Simulation summary

Calculations on the barium gold nitride Ba2AuN (#166) with DFT-PBEsol yield an elastic constant C33 of 81.59 GPa, an elastic constant C44 of 25.93 GPa, a Poisson's ratio (Hill average) of 0.309, a longitudinal speed of sound in a polycrystal of 3.015 km/s, a transverse speed of sound in a polycrystal of 1.585 km/s and an elastic Debye temperature of 175.6 K. With hybrid DFT (HSE06), we obtain for ZrTa2Si2 (P4/mbm) an elastic constant C33 of 331.7 GPa, an elastic constant C44 of 139.1 GPa, a Poisson's ratio (Hill average) of 0.227, a longitudinal speed of sound in a polycrystal of 6.027 km/s, a transverse speed of sound in a polycrystal of 3.580 km/s and an elastic Debye temperature of 464.5 K.